Formula; Symmetry; Case; Functional; Remark; Substitutional energy [eV]
SiSn; Cm; Al substituting for Sn (site 5 of 5), 1 in 15; r²SCAN; doubtful; 0.16
CuInTe2; I-42d; Zr substituting for Cu, 1 in 8; r²SCAN; doubtful; 0.66